## initially clean amorphous InGaZnO₄ after adsorption of 3.4 HF/nm², removal of one surface atom as InF3(g), 1.16 nm² surface cell
rev-vdW-DF2//r²SCAN+rVV10 results
remark: not checked against measurements; a rebuilt layer, which a real surface needn't reach; an upper bound; one patch of a glass that a learned potential made
E_rem, lowest value among the sites found, any ligands sourced from the surface: 5.34 eV

## cubic SrTiO₃ (Pm-3m) containing 6.2×10²⁰ cm⁻³ substitutional F on O sites (1.23% site fraction), periodic dopants in the neutral charge state, lattice vectors of the r2SCAN-relaxed undoped host, spin-orbit effects omitted
LAK on r²SCAN geometries results
remark: not checked against measurements; forms that distort the whole host were lower
Fermi-surface band velocity as a fraction of the undoped band's, corrected for folding by the dopant superlattice: 0.97
unfolded spectral weight at the Fermi wave vector kF: 98 %
F character of the band at the Fermi surface: 0.0 %
replaced-atom character of the undoped band at the Fermi surface: 0.0 %

## C (Fd-3m), B on C's site next to Ge on C's site, charge 0, spin 1/2, about C3v symmetry, nucleus: C with 1 B at 1.54 Å and 3 C at 1.54 Å, 1.54 Å from the atom with the most spin, mean of 3 alike
DD-PBE0 on HSE06 geometries results
A_iso(¹³C): 0.28 MHz
¹³C anisotropic hyperfine parameter b (A∥ = a + 2b): 5.07 MHz
integrated spin magnetization in the atom's Voronoi volume: 0.035 electrons

## reactant complex of the gas-phase reaction Ru(dmpd)2 + C6H5OH → Ru(OC6H5)(dmpd) + Hdmpd, singlet; second reactant: a molecular model of a phenolic hydroxyl; surface modeled: an oxidised carbon mask, or a resist; Hdmpd: 2,4-dimethyl-1,3-pentadiene, dmpd: 2,4-dimethylpentadienyl
PW6B95-D3(BJ)//ωB97X-D3(BJ) results
remark: not checked against measurements
relative enthalpy ΔH at 298 K (isolated reactants taken as zero): -33.7 kJ/mol

## the reaction MoO2Cl2* → MoOCl2* + O* on Mo(110) precovered with 3.6 C2H5 per nm², 1.12 nm² cell
rev-vdW-DF2 results
remark: this method missed its lab check on clean surfaces' barriers; the layer rearranges into a higher form than its reference, and a lower one may exist; it may split as it lands
reaction barrier measured from the adsorbed reactant: 0.09 eV

## oxygen vacancy in amorphous In–Sn–O (In:Sn = 9:1), mean across sites
HSE06 results
remark: a learned potential made the glass; not checked against measurements; the RPA puts such levels lower in energy; some of its traps are shallow in r2SCAN, and may ionise in a larger cell; leaves out sites that trap nothing; at some sites another trap is over 1 eV lower
(0/2+) defect level below the bottom of the conduction band: -0.98 eV
(+2/0) charge transition level below the conduction band minimum, after any downhill hop in each charge state: -1.12 eV
trap depth of ε(+2/0) below the CBM, no hop between the two charge states: -0.60 eV

## amorphous In-Zn-O with In:Zn = 1:1, O atom (bonded to 2 In and 2 Zn; 2.61 Å from the defect) at an O vacancy with one H 3.4 Å away (charge -1; as H on metal; the missing O was bonded to 3 In and 1 Zn; the metals nearest to the vacant site are Zn at 1.6 Å, In at 1.9 Å, In at 1.9 Å, In at 2.8 Å and In at 3.4 Å)
HSE06 on r²SCAN geometries results
remark: such values missed their lab check; a learned potential made the glass; it may ionize in a larger cell; metals trap two of the electrons, and in HSE06 such forms are almost never as stable as charge +1; the sign means little, as η is near 1
C_Q (e²qQ/h) of ¹⁷O: 2.93 MHz

## amorphous Si₃N₄ surface with F and NH densities of 4.3 and 4.3 nm⁻², respectively, Br atom (no bond to the surface; accepting 2 H bonds from N) of reacted HBr (split into Br (with no bond to the surface) and H (on N)), surface concentration Γ = 0.86 nm⁻²
PBEsol ΔSCF on r²SCAN+rVV10 geometries results
remark: not checked against measurements; one small patch, and a learned potential made the glass; the surface is metastable, as it has a lower form; other products may be lower
EB(Br 3d5/2) − EB(Br 3d5/2, Br bonded to H in HBr gas): -5.25 eV

## near-interfacial O_i defect in an a-HfO₂/a-Al₂O₃ stack, 4.4 Å from interface 2 in a-HfO₂, coordinated by 1 Hf and 2 O in the +2 charge state and by 3 Hf in the -2 charge state
HISS results
remark: one site in one model; not converged with the cell's size; the same calculation in HSE06 missed its lab check
effective correlation energy U for defect charge q = 0: 1.27 eV
effective correlation energy U for defect charge q = -1: -1.35 eV

## cubic GaAs, nickel interstitial, net charge 0 e
r2SCAN results
Bader charge on a single As atom at 4.6 Å from the defect centre: -0.65 e
mean Bader charge on 3 Ga atoms at 4.7 Å from the defect centre: 0.68 e

## the aqueous cleavage of the Si-O bond of Si(CH3)F2-OSiH3 (a cluster model of a low-k organosilicate) by water (helped by H3PO4), 3 further explicit waters, etchant at 1 mol/L, associative path
r²SCAN-D4/SMD//B3LYP-D4 results
remark: this method missed its lab check; in ωB97M-V/SMD it lies below a neighboring minimum, so is no barrier from that side
relative Gibbs energy of TS2 (hydrogen transfer, 25 °C, separated reactants as zero): 48.6 kJ/mol

## amorphous In-Ga-Zn oxide (In:Ga:Zn = 4:2:3), In atom (with a share of the trapped electrons; neighbours O at 2.09, 2.16 and 2.17 Å; nearest metal In at 2.82 Å; 1.73 Å from the defect) at an O vacancy holding one H (charge -1; as H on metal; the missing O was bonded to 2 In and 2 Zn; nearest metals In at 1.7 Å, In at 2.1 Å, Zn at 2.3 Å, Zn at 2.3 Å and In at 3.2 Å)
r2SCAN results
remark: such values missed their lab check, which had only other elements; a learned potential made the glass; metals trap two of the electrons, and in HSE06 such forms are almost never as stable as charge +1
¹¹⁵In NMR quadrupolar coupling parameter C_Q: -216 MHz
asymmetry parameter η of the electric field gradient tensor: 0.35

## amorphous SiBCN with 8% H (modelled as Si28B24N54C8H10), one Xe atom, at one cell's lowest site, centred 3 Å from the nearest atom of the undisturbed glass, closest contact Xe to H 3.03 Å, at rest
r²SCAN+rVV10 results
remark: the glass is a bond-switching model
q_Bader(Xe): 0.02 e
greatest distance moved by any atom of the glass: 0.11 Å
deformation energy of the glass: 0.03 eV

## gaseous ZrMe(OMe), name: methoxo(methyl)zirconium
binary-encounter-Bethe (BEB) theory on Hartree-Fock orbitals with an ωB97M-V threshold results
remark: not checked against measurements; a ground state's spin is unsure
total ionisation cross section σ_ion for 8 eV electrons: 0.751 Å²
total ionisation cross section σ_ion for 10 eV electrons: 1.61 Å²
total ionisation cross section σ_ion for 12 eV electrons: 2.54 Å²

## In-Ga-Zn oxide (amorphous, 1:3:6 metal atomic ratio), O atom (bonded to 2 Ga and 1 Zn; 2.79 Å from the defect) at interstitial H (charge -1; as a hydroxyl; nearest metals Zn at 2.5 Å, Ga at 2.5 Å, Zn at 2.5 Å, Ga at 2.7 Å and Zn at 3.0 Å)
r2SCAN results
remark: such values missed their lab check; a learned potential made the glass; metals trap two of the electrons, and in HSE06 such forms are almost never as stable as charge +1; includes a lasting rearrangement of the glass
C_Q (e²qQ/h) of ¹⁷O: 3.97 MHz
asymmetry parameter η of the electric field gradient tensor: 0.81

## F–Si(100)(2×1) with one Si–F bond per dimer atom, C atom (in C2H6N; bonded to 3 H and N; one of 2 alike) of reacted Ti(NMe2)4 (split into C6H18FN3Ti (with F from the slab, with no bond to the surface) and C2H6N (on Si)), surface concentration Γ = 0.85 nm⁻²
HSE06 ΔSCF on r²SCAN+rVV10 geometries results
remark: its lab check passed, but had no case like this; other products may be lower
BE(C 1s) relative to E_vac of the surface prior to adsorption (single-line experimental calibration): 291.22 eV

## O vacancy in amorphous In2O3 (in cells of 150 atoms), Fermi level at the conduction band edge, relative to ½O₂
HSE06 (relaxed in HSE06) results
remark: a learned potential made the glass; not checked against measurements
formation energy standard deviation among defect sites, charge +2: 0.43 eV

## gaseous Si(SiCl3), name: (trichlorosilyl)silicon
binary-encounter-Bethe (BEB) theory on G0W0 levels//ωB97X-D3(BJ) results
remark: not checked against measurements
k_ion (Maxwellian electrons, kBT = 2 eV): 7.6e-16 m³/s
k_ion (Maxwellian electrons, kBT = 3 eV): 5.2e-15 m³/s
k_ion (Maxwellian electrons, kBT = 5 eV): 2.9e-14 m³/s
k_ion (Maxwellian electrons, kBT = 10 eV): 1.4e-13 m³/s

## cubic Ga₇AlAs₈ (F4̄3m), arsenic-site carbon, ordered alloy, 16e Wyckoff site, mixed Al1Ga3 coordination shell, average bond length 2.45 Å
DD-RSH-CAM results
remark: this method missed its lab check
max. stable charge state q: 0.00 e
lowest stable charge state: -1 e

## single Mo adatom on the Al(111) surface whose outermost layer is one-quarter Zr
RPBE results
remark: not checked against measurements; a lower route may have been missed; the adatom is metastable, as it's lower once it enters or rearranges the surface; functionals disagree on its spin; the added element's arrangement is assumed
Ed (hopping, easiest direction): 0.162 eV
exchange diffusion barrier with a surface atom: 0.455 eV

## F-covered bixbyite Y₂O₃(111) with 3.1 F atoms per nm², top Y atom (originally bonded to 3 O and 3 F) carrying 2 I (the surface has 2 F fewer), 1.94 nm² surface cell
r²SCAN+rVV10 results
remark: a state may be metastable
q_Bader(Y): 2.14 e
total ligand charge from Bader analysis: -1.45 e
displacement of the Y atom toward the vacuum: 0.04 Å
shortest surface bond of the Y atom: 2.16 Å
CN of Y to the surface (remaining bonds, excluding ligands): 4

## HCOOH(ads) → CHOH(ads) + O(ads) on Ir(211) at a CH₂CHCH₂ precoverage of 1.8 nm⁻², surface cell area 1.09 nm²
harmonic transition-state theory on r²SCAN+rVV10//rev-vdW-DF2 results
remark: the same calculation in rev-vdW-DF2 missed its lab check on clean surfaces' barriers; any barrier to entering the layer is left out
log10 of the reactive uptake coefficient at 300 °C, excluding site blocking by the layer: -0.4

## amorphous In-Ga-Zn oxide (In:Ga:Zn = 1:4:1), O atom (bonded to 2 In and 1 Ga at 1.84 to 2.33 Å), defect-free, quenched sample 5
LAK on r²SCAN geometries results
remark: such values missed their lab check; a learned potential made the glass
C_Q (e²qQ/h) of ¹⁷O: 4.41 MHz

## wurtzite AlN with As on 2.08% of the anion sites, stress-free, Al48N47As cell
HSE06 results
low-frequency dielectric constant for E ⊥ c, clamped cell: 7.93
ε∥(0) for E ∥ c at fixed strain: 9.53

## reaction Ti(N(CH3)2)3(Cp)* → Ti(CH3NCH2)(N(CH3)2)2(Cp)* + H* on Si-terminated C54-TiSi2(111) precovered with 4.4 I per nm², surface cell area 1.82 nm²
harmonic transition-state theory on rev-vdW-DF2 results
remark: this method missed its lab check on clean surfaces' barriers; may be too fast, as any rise to the separated fragments isn't counted
log10 k_fwd (s⁻¹) at 200 °C: 5.0
log10 k_fwd (s⁻¹) at 300 °C: 6.1
log10 k_fwd (s⁻¹) at 400 °C: 6.8
log10 of the reactive uptake coefficient at 300 °C, excluding site blocking by the layer: -7.5

## one H2S molecule on free-standing monolayer h-BN with a triangular 16-atom hole (ten B and six N) whose 12 rim atoms are replaced by O, the two faces of the relaxed defect are inequivalent, one labelled upper
HSE06-D3(BJ) on r²SCAN+rVV10 geometries results
remark: r2SCAN+rVV10 missed its lab check on the few such cases measured
adsorption energy E_ads (upper-face physisorbed state, negative if bound): -0.243 eV

## amorphous In-Ga oxide (In:Ga = 1:2), Ga atom (bonded to 5 O; 3.89 Å from the defect) at an O vacancy holding one H (charge +1; as H on metal; the missing O was bonded to 1 In and 2 Ga; nearest metals Ga at 1.8 Å, Ga at 1.9 Å, In at 2.1 Å, Ga at 3.0 Å and Ga at 3.3 Å)
r2SCAN results
remark: such values missed their lab check; a learned potential made the glass
⁷¹Ga quadrupole coupling constant (C_Q): 9.6 MHz
asymmetry parameter η of the electric field gradient tensor: 0.86

## a free-standing (110) film of 4 cation layers cut from α-PbO2-type (Pbcn) TiO2, indexed on a 4.5 × 5.5 × 4.9 Å cell, with 2 HF taken up on each face per 35 Å² cell
r²SCAN+rVV10 results
remark: not checked against measurements
mean interplanar spacing of cation planes 1 and 2 over both film surfaces, indexed from each surface inwards: 3.500 Å
mean interplanar spacing of cation planes 2 and 3 over both film surfaces, indexed from each surface inwards: 3.501 Å

## hydroxylated alpha-phase Al₂O₃ (0001) with 15.3 × 10¹⁴ bridging OH groups per cm², C atom (in a molecule with no bond to the surface; bonded to 3 H and C; one of 2 alike) of intact adsorbed 3-hexyne, surface concentration Γ = 0.73 nm⁻²
r²SCAN on r²SCAN+rVV10 geometries results
Bader atomic charge q(C) in the electronic ground state: 0.00 e
Q_Bader of C (final state, incl. core-hole charge): -1.10 e
extra electrons in the adsorbate's Bader volumes with the core hole relative to the ground state (overestimate of charge transfer): 0.06

## Al(OH)₂(H₂O)–SbH₂ + H2O (aqueous Al–Sb cleavage, AlSb cluster model), +3 explicit H2O, pure H2O, hydrolysis
LC-ωPBE-D3(BJ)/SMD//B3LYP-D4 results
remark: this method missed its lab check; includes the metal's uptake of water; the metal may hold too few waters
ΔG(INT) vs. separated reactants, bond cleaved and no new non-water ligand on the metal, 25 °C: 5.2 kJ/mol
relative Gibbs energy of TS2 (hydrogen transfer, 25 °C, separated reactants as zero): 8.3 kJ/mol

## (101)-oriented α-cristobalite SiO₂ with a single-silanol surface concentration of 4.9 × 10¹⁴ cm⁻², O atom (in C2H3Cl2HfO2; bonded to C and Hf; one of 2 alike) of the adsorbed product of the step O-HfCl3* + AcOH → O-HfCl2(OAc)* + HCl (earlier: HfCl4 binds at O-H and loses Cl as HCl), surface concentration Γ = 0.61 nm⁻²
HSE06 ΔSCF on r²SCAN+rVV10 geometries results
remark: not checked against measurements; the product may have lower forms
EB(O 1s) − EB(O 1s, O bonded to C in AcOH gas): 0.03 eV

## reaction Ru(chd)(CO)3* → Ru(chd)(CO)2* + CO* on Al-terminated RuAl(100) precovered with 4.3 C2H5 per nm², 1.61 nm² cell, chd: 1,3-cyclohexadiene
harmonic transition-state theory on rev-vdW-DF2 results
remark: this method missed its lab check on clean surfaces' barriers; the saddle has no imaginary mode on a rigid slab; DFT didn't follow the whole path; may be too fast, as any rise to the separated fragments isn't counted
log10 k_fwd (s⁻¹) at 200 °C: -2.9
log10 k_fwd (s⁻¹) at 300 °C: -0.8
log10 k_fwd (s⁻¹) at 400 °C: 0.7
log10 of the reactive uptake coefficient at 300 °C, excluding site blocking by the layer: -13.7